Simulation summary

crystal; space group; theory; result
Y10RhCd3; P63/mmc; DFT (r2SCAN); "field gradient Vzz (Rh) 17.9 ×10²¹ V/m²; field gradient's asymmetry (Rh) 0.00; field gradient Vzz (Cd) 5.61 ×10²¹ V/m²; field gradient's asymmetry (Cd) 0.71"
plumbous oxide (PbO); Pmn2_1, no. 31; r²SCAN+rVV10; "bulk over shear modulus 2.24; longitudinal sound speed 2.10 km/s; transverse sound speed 1.11 km/s; mean sound speed 1.24 km/s; Debye temperature 139 K; minimum lattice thermal conductivity 0.34 W/(m K)"
Al2B2O7Sn; R32, no. 155; DFT (r2SCAN); "field gradient Vzz (B) 2.68 ×10²¹ V/m²; field gradient's asymmetry (B) 0.00; quadrupole coupling size (B) 2.63 MHz; highest NQR line (B) 1.32 MHz"
In3Rh4Y; R-3m, no. 166; DFT (r2SCAN); "absorption of a small sphere in water (400 to 700 nm) 16 μm²/μm³; absorption of a small sphere in water (700 to 1350 nm) 5.6 μm²/μm³"
Ba2Ga3Zn6; P-62m, no. 189; DFT (r2SCAN); "interband ε2 (3 eV) 17; interband ε2 (5 eV) 4.7"
AlGaSrTe4; P4/nbm, no. 125; r²SCAN+rVV10; "field gradient Vzz (Sr) 1.67 ×10²¹ V/m²; field gradient's asymmetry (Sr) 0.00; quadrupole coupling size (Sr) 12.3 MHz; highest NQR line (Sr) 2.06 MHz; field gradient Vzz (Ga) -0.51 ×10²¹ V/m²; field gradient's asymmetry (Ga) 0.00"
AuPd4Sn3Sr2; P-4m2, no. 115; DFT (r2SCAN); bulk modulus 83 GPa
Sr5Pu5O18; P-1; r²SCAN+U; "nearest neighbours (Pu–O) 1.96 Å; nearest neighbours (Sr–O) 2.41 Å"
AgAlTi; Cmcm, no. 63; DFT (r2SCAN); "electrons per atom (filled shells, Ti 3d) 3.0; band centre from the Fermi level (filled shells, Ti 3d) -1.38 eV; electrons per atom (filled shells, Ag 4d) 9.7; band centre from the Fermi level (filled shells, Ag 4d) -5.71 eV; electrons per atom (filled shells, Al 3p) 2.6; band centre from the Fermi level (filled shells, Al 3p) -3.17 eV"
chalconatronite (Na2Cu(CO3)2·3H2O); -; r²SCAN+SOC; "orbital moments (spins along [1 0 −0.54], Cu) 0.027 μB; orbital moments (spins along b, Cu) 0.049 μB"
Cl6NaPb2Tl; R3, no. 146; r²SCAN+rVV10; formation energy -1.49 eV per atom
Ac2H5; I4_1/amd, no. 141; DFT (r2SCAN); volume 14.4 Å³ per atom